Within PET-OMAD-S (machine-learned potential), CaMgIn2 (space group #225) is found to have a formation energy per atom of -0.34 eV atom⁻¹. TaSi3C4 (space group #160) was studied in RPA@r²SCAN, where its formation energy per atom equals -0.10 eV atom⁻¹. Within SevenNet-0 (machine-learned potential), elpasolite Cs2NaInBr6 is found to have an atomic volume of 37.0 Å³/atom. NaCaLaBr6 (space group P3) (-0.75% biaxial strain in the (11-20) plane) was studied in PET-OMat-S (machine-learned potential), where its atomic volume equals 28.6 Å³/atom. Within r²SCAN, TaNbCo10 (space group #12) is found to have a formation energy per atom of -0.01 eV atom⁻¹. CsRbInGaO4 (space group #82) was studied in DFT-LDA, where its atomic volume equals 17.9 Å³/atom. Within HSE, AlBAs2 (space group #115) ((001)-plane biaxial strain: -0.75%) is found to have a wavenumber of the lowest-lying optical phonon at the Brillouin zone centre (negative if imaginary) of 80.55 cm-1. Within DFT-LDA, La2NiZnC (space group #123) is found to have a DOS near EF (about ±0.2 eV) of 0.815 states/eV per atom. CdAs2 (space group #98) (uniaxial strain ε = -0.8% along [110]) was studied in GGA-PBEsol, where its E(ε) − E(0) equals 0.378 meV/atom and its uniaxial stress σ (positive in tension) equals -0.496 GPa. zinc-blende ZnO (uniaxial strain ε = -0.8% along [110]) was studied in DFT-LDA, where its wavenumber of the lowest-lying optical phonon at the Brillouin zone centre (negative if imaginary) equals 401.4 cm-1. Al2S2Se (space group #71) was studied in PET-MAD-S 1.6 (machine-learned potential), where its Hill-averaged shear modulus GH equals 51.82 GPa, its modulus of elasticity (Hill average) equals 126.0 GPa, its VRH Poisson's ratio equals 0.215, its polycrystalline longitudinal elastic wave velocity vl equals 6.488 km s⁻¹, its aggregate shear-wave velocity VS equals 3.908 km s⁻¹ and its Debye temperature from elastic constants equals 479.8 K. Within SG4, GaAl4N2P3 (space group #119) ((001) in-plane biaxial strain of +1.6%, no out-of-plane cell relaxation) is found to have an E(ε) − E(0) of 6.566 meV/atom and a mean in-plane stress σ∥ (positive = tensile) of 4.175 GPa. Within GGA-PBEsol, SrPdCu4 (space group F-43m) is found to have a VRH Poisson's ratio of 0.346, a polycrystalline longitudinal elastic wave velocity vl of 4.310 km s⁻¹, an aggregate shear-wave velocity VS of 2.089 km s⁻¹ and a Debye temperature from elastic constants of 283.6 K. CsAuCdTe2 (space group Cmme) was studied in HSE, where its theoretical smallest direct gap equals 2.721 eV. Within GGA-PBEsol, Ca2CdZnSe4 (space group #160) (remark: doubtful) is found to have a relative permittivity εr (electronic contribution, averaged over directions) of 5.755 and a zero-frequency electronic refractive index (directional average) of 2.399. InCu2Sn4 (space group #166) was studied in SevenNet-0 (machine-learned potential), where its C44 equals 14.88 GPa, its VRH Poisson's ratio equals 0.401, its polycrystalline longitudinal elastic wave velocity vl equals 2.915 km s⁻¹, its aggregate shear-wave velocity VS equals 1.185 km s⁻¹ and its Debye temperature from elastic constants equals 138.8 K. Ga3AlP4 (space group #160) (uniaxial strain ε = -1.6% along [0001]) was studied in r²SCAN, where its atomic volume equals 20.1 Å³/atom. Within HSE, B3P2Sb (space group #156) ((0001) in-plane biaxial strain of +1%, no out-of-plane cell relaxation) is found to have a theoretical bandgap of 0.94 eV. Ti2VGeSi5 (space group #5) was studied in GGA-PBEsol, where its formation energy per atom equals -0.59 eV atom⁻¹. Mo2W7 (space group #164) was studied in r²SCAN, where its atomic volume equals 15.9 Å³/atom. BSbO4 (space group F-43m) was studied in MS0, where its formation energy per atom equals -1.51 eV atom⁻¹. FrRbK2OBr2 (space group #107) was studied in DFT-LDA, where its electron band mass equals 0.32 m0. Within SevenNet-0 (machine-learned potential), Hf4InGaC2 (space group P-6m2) is found to have a wavenumber of the lowest-lying optical phonon at the Brillouin zone centre (negative if imaginary) of 33.83 cm-1. ZrSe2I2 (space group #12) ((001)-plane biaxial strain: +2%) was studied in r²SCAN+D3(BJ), where its maximum distance from Zr to its first-shell neighbors equals 3.079 Å and its perpendicular strain ε⊥ along the (001) normal equals -0.974 %. K2ThSnSeS3 (space group Pm) was studied in rev-vdW-DF2, where its formation energy per atom equals -1.47 eV atom⁻¹. Within r²SCAN, IrB3 (space group #187) is found to have a phonon contribution to the basal-plane electrical resistivity at 300 K of 29.09 μΩ·cm, a ρc (phonon-limited, 300 K) of 8.850 μΩ·cm, an electron-phonon coupling constant λ of 0.888 and an electronic mean free path at T = 300 K of 4.521 nm. Within HSE, Ti2Pt3 (space group #12) is found to have a DOS near EF (about ±0.2 eV) of 0.622 states/eV per atom. Within PET-OMat-S (machine-learned potential), CsCl-type CoSi (+1% strain along [001], no Poisson relaxation) is found to have a wavenumber of the lowest-lying optical phonon at the Brillouin zone centre (negative if imaginary) of 257.3 cm-1. Within SOGGA, Al2TeSe4 (space group #87) (uniaxial strain ε = -3% along [110]) is found to have an E(ε) − E(0) of 3.470 meV/atom and a uniaxial stress σ (positive in tension) of -1.525 GPa. Within r²SCAN+rVV10, TiVSi (space group P4/nmm) (+1% uniaxial strain along [100]) is found to have a DOS near EF (about ±0.2 eV) of 0.504 states/eV per atom. Within WC, CdHgS2 (space group #122) is found to have an atomic volume of 25.3 Å³/atom. Pb3SnS4 (space group #12) ((001)-plane biaxial strain: +1.5%) was studied in r²SCAN, where its a-axis lattice constant equals 14.13 Å, its b-axis length equals 4.260 Å, its unit-cell edge length c equals 7.181 Å, its ρ_calc equals 6.766 g cm⁻³, its ⟨dNN⟩ equals 2.950 Å and its min. Pb–1NN distance equals 2.964 Å.